First-principles data

- KCdZnCl5 (space group C2/c): r2SCAN+rVV10 hole mass (at 3° from c) 1.5 m_e, hole mass (along b) 19 m_e, hole mass (at 3° from the normal to the bc plane) 21 m_e
- In4GeSb2Te (space group I-42m): r2SCAN+rVV10 hole mass (in the ab plane) 0.34 m_e, hole mass (along c) 0.38 m_e